Q: What does r²SCAN give for MgCu2Ag (Pmmn)?
A: The 11 component of the elastic stiffness tensor in Voigt notation is 187 GPa, the 12 component of the elastic stiffness tensor in Voigt notation is 60.9 GPa, the 13 component of the elastic stiffness tensor in Voigt notation is 64.6 GPa, the 22 component of the elastic stiffness tensor in Voigt notation is 151 GPa, the 23 component of the elastic stiffness tensor in Voigt notation is 84.3 GPa and the 33 component of the elastic stiffness tensor in Voigt notation is 153 GPa.

Task: estimate the r²SCAN result for Ru2Si (Cm).
Answer: density of states at the Fermi energy 0.65 per eV per atom

Task: estimate the r²SCAN result for KBaAmWO6 (F-43m).
Answer: 5f-projected electron count per Am site in the occupied bands 6.2, mean energy of the filled americium 5f states measured from the valence band edge -0.86 eV, 5d-projected electron count per W site in the occupied bands 3.0, mean energy of the filled tungsten 5d states measured from the valence band edge -6.06 eV, 2p-projected electron count per O site in the occupied bands 4.9 and mean energy of the filled oxygen 2p states measured from the valence band edge -4.09 eV

Measurements on CoCl2·2H2O (C2/m) find a refractive index of 1.62.
Task: estimate the r2SCAN+U+rVV10 shifted to the HSE06 gap result for CoCl2·2H2O (C2/m).
Answer: long-wavelength index of refraction 1.69, ε∞ 2.86, real part of the complex refractive index at 589 nm 1.71, long-wavelength refractive-index anisotropy 0.072, refractive-index anisotropy at 589 nm 0.076 and Abbe's number 47

Q: What does r²SCAN give for teepleite (Na2[B(OH)4]Cl)?
A: The average volume of sodium atoms by Bader partitioning is 8.7 Å^3, the average volume of hydrogen atoms by Bader partitioning is 2.3 Å^3, the average volume of boron atoms by Bader partitioning is 1.2 Å^3, the average volume of oxygen atoms by Bader partitioning is 16.6 Å^3 and the average volume of chlorine atoms by Bader partitioning is 31.0 Å^3.

Task: estimate the r²SCAN result for the 119Sn Mössbauer parameters of Ba2RhPt3Sn4 (P-4m2).
Answer: ⟨δ⟩ relative to CaSnO3 or SnO2 1.80 mm/s

Q: What does r²SCAN give for Hf2ZnGa3 (Cmmm)?
A: The interband part of Im ε(ω) at a photon energy of 3 eV is 20 and the interband part of Im ε(ω) at a photon energy of 5 eV is 9.8.

Task: estimate the r²SCAN result for half-Heusler MnPdTe.
Answer: shear modulus 17.6 GPa, tensile modulus 49.5 GPa, Poisson's ratio σ 0.41, mass density 7.61 g/cm³, bulk modulus of elasticity 89.7 GPa and Ranganathan–Ostoja-Starzewski anisotropy index 0.59

Task: estimate the r²SCAN result for AST zeolite SiO2 (Fm-3m).
Answer: mean Bader charge on silicon atoms 3.37 e and mean Bader charge on oxygen atoms -1.69 e

Task: estimate the r2SCAN+U result for NaLi2PuCl6 (R3).
Answer: magnetic moment 0.50 Bohr magnetons per atom

Task: estimate the r²SCAN result for FePd6Cu (P4/mmm).
Answer: shear modulus 58.1 GPa, tensile modulus 157 GPa, Poisson's ratio σ 0.35, mass density 11 g/cm³, bulk modulus of elasticity 181 GPa and Ranganathan–Ostoja-Starzewski anisotropy index 1.4

Q: What does r²SCAN give for Ta3Nb2W3 (Immm)?
A: The plasma frequency is 6.90 eV, the rms Fermi velocity ⟨v_F²⟩^(1/2) is 6.08 ×10⁵ m/s, the ρλ is 6.80 ×10⁻¹⁶ Ω m², the lowest Drude plasma frequency is 5.70 eV, the maximum Drude plasma frequency is 7.71 eV and the figure of merit ρλ along the optimal transport axis is 5.54 ×10⁻¹⁶ Ω m².